First-principles data

When Be$_{2}$TeSe (Cm) is calculated with PBEsol (remark: doubtful: it includes the strain energy of another functional's geometry), the energy of mixing from BeSe and BeTe in the F-43m structure is 23.30 meV/atom.